Calculated properties

* F_i in a-InGaZnO₄, fluoride site at q = -1, bond lengths F–Ga 1.92 Å and F–Zn 2.12 Å, EF at the CBM, referenced to ½F₂: DD-PBE0 (remark: a learned potential made the glass; not checked against measurements; one site in one model) E_f (q = -1) -3.59 eV
* CHCHCHCHCHO adsorbed on Ru(0001): rev-vdW-DF2 (remark: this method missed its lab check) ΔEf (vs. CH₄(g), H₂O(g), H₂(g)) 3.88 eV
* Mo(CH3C(CH2)(CH3)N)((CH3)3CN)Cl2 adsorbed on Mo(110) precovered with 6.8 N per nm², lateral cell area: 1.75 nm²: r²SCAN+rVV10//rev-vdW-DF2 (remark: the same calculation in rev-vdW-DF2 missed its lab check on clean surfaces; the surface itself rearranges; the layer rearranges into a higher form than its reference, and a lower one may exist) formation energy referenced to solid Mo and gas-phase CH₄, NH₃, HCl and H₂ 2.75 eV, ΔΔE_ads vs. clean surface (positive = weaker binding) 2.74 eV
* adsorbed cyclo-C(CH₂CH₃)CH₂CH₂CH₂CH₂ on the (111) surface of rhodium: optB88-vdW//rev-vdW-DF2 (remark: the same calculation in rev-vdW-DF2 missed its lab check) formation energy relative to CH₄(g) and H₂(g) 4.41 eV
* CH₂* on I-precovered Ir(111), 5.8 I nm⁻², lateral cell area: 1.03 nm²: RPBE//rev-vdW-DF2 (remark: the same calculation in rev-vdW-DF2 missed its lab check on clean surfaces; an adsorbed state may be short-lived) formation energy relative to CH₄(g) and H₂(g) 1.66 eV, ΔΔE_ads vs. clean surface (positive = weaker binding) 0.54 eV
* W(CH₂)(CH₃) on the (110) surface of tungsten: r²SCAN+rVV10//rev-vdW-DF2 (remark: the same calculation in rev-vdW-DF2 missed its lab check) E_form (ref. W(s), CH₄(g), H₂(g)) 1.30 eV